r²SCAN+rVV10 with HSE06 band edges run on P212121 ZnO2H2 (001) deposited on Pnma magnesium orthosilicate (010) finished: valence offset (film less substrate) = 0.0258 eV, conduction offset (film less substrate) = -1.83 eV